1. Tl$_2$PdF$_3$Br (Amm2, no. 38), +2.25% shear strain between [001] and [100]: HSE06 average electron effective mass 0.83 m₀
2. Li2SnF6 (P-31m): PET-OMat-S+D3(BJ) (machine-learned potential) atomic volume 10.9 A^3/atom
3. CrPd$_3$ (I4/mmm, no. 139), at 10 GPa: PBEsol net magnetization 0.61 μB per atom
4. Ir$_2$CoPdSi$_2$ (P3m1, no. 156), -1% biaxial strain in the (0001) plane: r2SCAN lattice strain perpendicular to the (0001) planes 1.382 %
5. C$_2$CuN$_2$Se$_2$ (C2/m, no. 12), at 0.5 GPa: MS-PBEl density of states within about 0.2 eV of the Fermi energy 0.217 states/eV per atom, spin polarisation in the vicinity of the Fermi level -18.34 %, largest local magnetic moment (spin contribution) 0.259 μB
6. RbF (R3m, no. 160): HISS calculated direct band gap 8.485 eV; vs measured: RbF (NaCl structure, Fm-3m): band gap = 10.3 eV
7. Co8Li3ZnGe4 (I4/mmm): MACE-MPA-0 (machine-learned potential) C$_{44}$ 88.49 GPa, Poisson's ratio (Voigt–Reuss–Hill average) 0.267, isotropic aggregate V$_P$ 5.172 km/s, polycrystalline transverse sound velocity 2.916 km/s, Debye temperature from elastic constants 427.1 K
8. UPtGa$_5$ (P4/mmm, no. 123): TM (remark: not the ground state; doubtful) net magnetization 0.19 μB per atom
9. BaWSe$_3$ (Pm$\bar{3}$m, no. 221): PET-OMat-S (machine-learned potential) (remark: without LO-TO splitting) highest-frequency Γ mode without LO–TO splitting 199 1/cm
10. CdScPdNi (F$\bar{4}$3m, no. 216): PBEsol density of states within about 0.2 eV of the Fermi energy 0.650 states/eV per atom, average electron speed at the Fermi level 5.306 10⁵ m/s, Voigt–Reuss–Hill shear modulus 25.17 GPa, Young's modulus (Voigt–Reuss–Hill average) 70.94 GPa, C$_{11}$ 136.8 GPa, C$_{12}$ 126.9 GPa
11. Ag$_5$GaAs (P4/mmm, no. 123): PET-OMat-S (machine-learned potential) lowest zone-center optical phonon frequency (negative if imaginary) 46.76 1/cm
12. Ca$_2$AuP (R3m, no. 160): PET-OMat-S (machine-learned potential) atomic volume 27.4 A^3/atom